crystal  symmetry  functional  remark  energy of mixing from BaAs2Bi and BaSb2Bi in the C2/m structure [meV/atom]
monoclinic BaSbAsBi  Cm  vdW-DF-cx  doubtful: it includes the strain energy of another functional's geometry  6.820